Computed values

rev-vdW-DF2 gives CH2 on CH3/Rh(111) at a precoverage of 6.0 CH3/nm² (surface cell area 1.01 nm²) (remark: the search may have missed a lower arrangement of the layer) a d(C_ads–Rh_surf), shortest of 2.00 Å, a d(H_ads–Rh_surf), shortest of 1.81 Å and a maximum C–H bond distance in the adsorbate of 1.21 Å.